With rev-vdW-DF2, we obtain for the band of the Si-O stretch of OH bonded to Si (mixed with the motion of the slab's own bonds; bend of OH bonded to Si; the higher in wavenumber of 2 such; 3 modes per cell) at the reacting site after the step O-H* + O-MoCl4* → (O)2MoCl3* + HCl (earlier: MoCl5 binds at O-H and loses Cl as HCl) on OH-terminated amorphous SiO2 (4.1 OH nm⁻²) (1.5 nm² cell) (remark: one small patch, and a learned potential made the glass; the product may have lower forms) a bond length averaged over the stretching bonds of 1.624 Å.
With DFT-PBEsol, we obtain for the band of the Si-H stretch of SiH bonded to three Si (one mode per cell) at the reacting site after the step SiH4(g) → SiH3* + H* (at neighbouring atoms of two dimers in one row (bare Si and bare Ge)) on clean Si(001)-2×1 (2.4 nm² cell) (remark: the product may have lower forms) a bond length averaged over the stretching bonds of 1.509 Å.
Calculations on the band of the C-H stretch of CH2 bonded to C and N (the highest in wavenumber of 3 such; one mode per cell) at the reacting site after the step N-H* + Hf(NEtMe)4 → N-Hf(NEtMe)3* + HNEtMe on AlN(10-10), with one NH2 on each top Al and one H on each top N (0.9 nm² cell) with r2SCAN+rVV10 (remark: the product may have lower forms) yield a bond length averaged over the stretching bonds of 1.097 Å.
With r2SCAN+rVV10, we obtain for the band of the O-H stretch of hydrogen-bonded OH bonded to two Hf (the lower in wavenumber of 2 such; one mode per cell) at the reacting site after the step O-H* + WF6 → O-WF5* + HF on hydroxylated monoclinic HfO2(-111), with 2.3 terminal OH and 2.3 bridging OH per nm² (1.3 nm² cell) (remark: the product may have lower forms) a bond length averaged over the stretching bonds of 0.984 Å, a Cartesian spring constant between the bonded atoms along the internuclear axis of 39.4 eV/Å² and a hydrogen-bonding distance r(H···O) of 1.88 Å.
With r2SCAN+rVV10, we obtain for the band of the Si-Cl stretch of Cl bonded to Si (mixed with the torsion of NH2 bonded to Si; skeletal bend at Si bonded to two C, Cl and N; one mode per cell) at the reacting site after the step N-H* + SiMe3Cl → N-SiMe2Cl* + CH4 on NH2/NH-terminated β-Si3N4(0001) (6.0 NH2 nm⁻², 6.0 NH nm⁻²) (1.5 nm² cell) (remark: the product may have lower forms) a bond length averaged over the stretching bonds of 2.104 Å and a Cartesian spring constant between the bonded atoms along the internuclear axis of 10.1 eV/Å².
With DFT-PBEsol, we obtain for the band of the Ru-C stretch of CH bonded to two C and Ru (mixed with the Ru-N stretch of NH bonded to C and Ru; the lower in wavenumber of 2 such; one mode per cell) at the reacting site after the step aniline → NHPh* + H* (aniline dissociates at a bond to H) on bare Ru(0001) (1.0 nm² cell) (remark: the product may have lower forms) a bond length averaged over the stretching bonds of 2.130 Å.
Calculations on the band of the Si-H stretch of SiH3 bonded to C (mixed with the Si-H stretch of SiH bonded to three C; the lower in wavenumber of 2 such; 2 modes per cell) at the reacting site after the step SiH4(g) → SiH3* + H* (at two bonded surface atoms (bare Si and bare C)) on 4H-SiC(11-20) slab with H atoms on the remaining surface sites (1.1 nm² cell) with rev-vdW-DF2 (remark: the product may have lower forms) yield a bond length averaged over the stretching bonds of 1.500 Å.
With DFT-PBEsol, we obtain for the band of the O-H stretch of hydrogen-bonded OH bonded to Ge (one mode per cell) at the reacting site after the step O-H* + Hf(NMe2)4 → O-Hf(NMe2)3* + HNMe2 on (OH + H)/Ge(100)-(2×1) with one pair on every dimer and all pairs oriented alike along the row (1.3 nm² cell) (remark: the product may have lower forms) a bond length averaged over the stretching bonds of 1.010 Å.